r2SCAN+rVV10 gives Zn substituting for In (site 1 of 2) in ThIn2PbTe4 in P2/m (1 in 8) a substitution energy of 1.30 eV. BLYP predicts that a Mo dopant on a Mn site in MgMnPt2 in P4/mmm, tetragonal (1 out of 8) (remark: not the ground state; doubtful: it includes the strain energy of another functional's geometry) has a substitution energy of 1.81 eV.